DFT results

- bare cubic TaN(100), distorted, surface Ta atom (bonded to 5 N, and to Cl of the adsorbate; 0.6 Å below the adsorbate-free surface's top heavy atom; one of 5 alike) beside intact adsorbed Si2Cl6, coverage 0.65 per nm²: r2SCAN+rVV10 (remark: the thin slab distorts; the surface is metastable, as it has a lower form; partly dissociated, with a bond stretched by over 18%) shortest bond length Ta-N 2.19 Å, longest bond length Ta-N 2.30 Å, bond length Ta-Cl (to the adsorbate) 2.59 Å